Simulation summary

tetragonal Rh-Zn-In compound Rh$_{3}$Zn$_{2}$In (P4/mmm, no. 123) / DFT (PBEsol) / lowest optical phonon at the zone centre (negative if imaginary): 101.8 cm⁻¹ / resistivity from phonons at 300 K (in the basal plane): 3.986 μΩ cm / resistivity from phonons at 300 K (along c): 5.232 μΩ cm / electron-phonon coupling constant λ: 0.118 / electrons' mean free path at 300 K: 26.48 nm
rhombohedral BrH$_{3}$O (R3m, no. 160) / DFT-LDA (remark: doubtful: it relaxed to a cell whose proportions differ from the given one's by over 8%) / lowest optical phonon at the zone centre (negative if imaginary): 173.0 cm⁻¹
scheelite strontium tungstate (I4$_{1}$/a, no. 88), -1.5% uniaxial strain along [110] / DFT (r2SCAN) / lowest optical phonon at the zone centre (negative if imaginary): 73.04 cm⁻¹ / mean electronic relative permittivity: 3.356 / long-wavelength refractive index (mean over directions): 1.832; vs observed: unstrained SrWO4 (I41/a): refractive index 1.8719 (at 589 nm, along c)
tetragonal Y-Au-Ga compound Y$_{3}$Au$_{2}$Ga (P4/mmm, no. 123), -0.75% uniaxial strain along [100] / MACE-MPA-0 (machine-learned potential) / lowest optical phonon at the zone centre (negative if imaginary): 42.22 cm⁻¹
tetragonal ordered K$_{0.5}$Na$_{1.5}$O (P$\bar{4}$m2, no. 115) / DFT (PBEsol) / lowest optical phonon at the zone centre (negative if imaginary): 67.08 cm⁻¹ / mean electronic relative permittivity: 3.296 / long-wavelength refractive index (mean over directions): 1.815
tetragonal Hf-Rh-In compound Hf$_{4}$RhIn (P4/mmm, no. 123), -2.4% biaxial strain in the (001) plane / PET-OMAD-S (machine-learned potential) / lowest optical phonon at the zone centre (negative if imaginary): 53.22 cm⁻¹
hexagonal scandium aluminum nitride ScAl$_{2}$N$_{3}$ (P$\bar{6}$m2, no. 187), -0.75% uniaxial strain along [1-100] / DFT (r2SCAN) / lowest optical phonon at the zone centre (negative if imaginary): 116.9 cm⁻¹
Sc2TiAlC (P4/mmm) / MACE-MPA-0 (machine-learned potential) / lowest optical phonon at the zone centre (negative if imaginary): 139.3 cm⁻¹
ScPt2Ni (P4/mmm) / DFT (r2SCAN) / lowest optical phonon at the zone centre (negative if imaginary): 113.2 cm⁻¹
Al₂AgRuTi₂ (P-6m2, #187) / PET-OMAD-S (machine-learned potential) / lowest optical phonon at the zone centre (negative if imaginary): -71.62 cm⁻¹
β-platinum dioxide (Pnnm, no. 58), -4.5% uniaxial strain along [001] / WC / lowest optical phonon at the zone centre (negative if imaginary): 175.7 cm⁻¹
monoclinic potassium copper hydride KCuH$_{2}$ (C2/m, no. 12), +2% uniaxial strain along [001] / DFT (r2SCAN) / lowest optical phonon at the zone centre (negative if imaginary): 63.23 cm⁻¹ / mean electronic relative permittivity: 4.070 / long-wavelength refractive index (mean over directions): 2.017
trigonal Ag$_{2}$AsGaO$_{4}$ (P$\bar{3}$m1, no. 164), on the lattice of Ag2InGaO4 / hybrid DFT (HSE06) / lowest optical phonon at the zone centre (negative if imaginary): -229.7 cm⁻¹
rhombohedral potassium hexafluorobromate (KBrF$_{6}$) (R$\bar{3}$, no. 148), on the lattice of KClF6 / DFT (PBEsol) / lowest optical phonon at the zone centre (negative if imaginary): 55.08 cm⁻¹ / mean electronic relative permittivity: 2.490 / long-wavelength refractive index (mean over directions): 1.578 / birefringence (extraordinary less ordinary index): 0.041
β-lead dioxide, +1.2% biaxial strain in the (100) plane / DFT-LDA / lowest optical phonon at the zone centre (negative if imaginary): 52.03 cm⁻¹
NbV2Mo3 (C2/m) / DFT (PBEsol) / lowest optical phonon at the zone centre (negative if imaginary): 184.6 cm⁻¹
tetragonal strontium platinum hydride Sr$_{2}$PtH$_{4}$ (I4/mmm, no. 139), +1% biaxial strain in the (001) plane / hybrid DFT (HSE06) / lowest optical phonon at the zone centre (negative if imaginary): 78.76 cm⁻¹
Lu2SiS (R-3m), on the lattice of Sc2SiS / hybrid DFT (HSE06) / lowest optical phonon at the zone centre (negative if imaginary): 119.6 cm⁻¹
trigonal copper aluminum diselenide (CuAlSe$_{2}$) (P3m1, no. 156) / DFT (r2SCAN) / lowest optical phonon at the zone centre (negative if imaginary): 49.47 cm⁻¹
trigonal C$_{3}$Si$_{2}$Zr (P3m1, no. 156) / DFT (PBEsol) / lowest optical phonon at the zone centre (negative if imaginary): -55.55 cm⁻¹
Cu2ZnCl4 (P-42m) / DFT (PBEsol) / lowest optical phonon at the zone centre (negative if imaginary): 49.41 cm⁻¹ / mean electronic relative permittivity: 4.157 / long-wavelength refractive index (mean over directions): 2.039
tetragonal Mg-Cu-Ag compound Mg$_{3}$CuAg$_{2}$ (P4/mmm, no. 123) / DFT (PBEsol) / lowest optical phonon at the zone centre (negative if imaginary): 81.52 cm⁻¹ / resistivity from phonons at 300 K (in the basal plane): 3.986 μΩ cm / resistivity from phonons at 300 K (along c): 4.379 μΩ cm / electron-phonon coupling constant λ: 0.240 / electrons' mean free path at 300 K: 23.56 nm
beta-beryllium oxide, +1.5% biaxial strain in the (110) plane / r2SCAN+D3(BJ) / lowest optical phonon at the zone centre (negative if imaginary): 191.2 cm⁻¹ / mean electronic relative permittivity: 2.883 / long-wavelength refractive index (mean over directions): 1.698; vs observed: unstrained BeO (P63mc): electronic permittivity 2.95 (square of refractive index); unstrained BeO (bromellite (wurtzite type), P63mc): refractive index 1.719 (at 589 nm)
Co3CuN (Pm-3m) / PET-OMat-S (machine-learned potential) / lowest optical phonon at the zone centre (negative if imaginary): 141.2 cm⁻¹